When trigonal PbCs₂F₆ (space group P3̄m1, no. 164) (pressurized to 6 GPa) is calculated with r2SCAN+rVV10, the atomic volume is 16.7 Å³ per atom. We ran DFT-HSE06 on triclinic MgCr₄ (space group P1̄, no. 2) and found that its atomic volume is 12.5 Å³ per atom. When HfTi3Zn2 (space group P4mm) is calculated with DFT-PBEsol, the atomic volume is 16.5 Å³ per atom. We ran DFT-PBEsol on tetragonal RuPdCaSi₂ (space group I4̄m2, no. 119) and found that its atomic volume is 16.6 Å³ per atom. We ran DFT (LDA) on orthorhombic Ni₂NbHf₃ (space group Fmm2, no. 42) and found that its atomic volume is 16.2 Å³ per atom. When WC-type hafnium monosulfide is calculated with DFT (LDA), the atomic volume is 16.3 Å³ per atom. When tetragonal GaIr₂Mo (space group P4/mmm, no. 123) is calculated with BEEF-vdW, the atomic volume is 14.7 Å³ per atom. We ran DFT-r2SCAN on tetragonal Ga₂ScLa (space group P4/mmm, no. 123) ([001] axis strained uniaxially by +0.5%) and found that its atomic volume is 22.5 Å³ per atom. We ran PET-MAD-S 1.6 (machine-learned potential) on orthorhombic magnesium sesquicarbide (Mg₂C₃) (space group Pnnm, no. 58) and found that its atomic volume is 12.6 Å³ per atom. We ran SOGGA on CdSiN2 (space group I-42d) (+1.2% biaxial strain in the (001) plane) and found that its atomic volume is 11.8 Å³ per atom. We ran sX-LDA on tetragonal AlScN₂ (space group P4/mmm, no. 123) (pressurized to 1.5 GPa) and found that its atomic volume is 9.6 Å³ per atom. When NbRh2Zn (space group Fm-3m) is calculated with DFT-HSE06, the atomic volume is 14.5 Å³ per atom. We ran BEEF-vdW on orthorhombic GaInS₃ (space group Cmc2₁, no. 36) and found that its atomic volume is 24.2 Å³ per atom. When orthorhombic SnNi₂Ta₂ (space group Cmmm, no. 65) is calculated with DFT-HSE06, the atomic volume is 15.4 Å³ per atom. We ran DFT-PBEsol on beta-diniobium nitride (space group P3̄1m, no. 162) and found that its atomic volume is 13.2 Å³ per atom. When monoclinic NbMoVS₆ (space group Cm, no. 8) ((001) biaxial strain, ε = +1%) is calculated with DFT (LDA), the atomic volume is 17.0 Å³ per atom.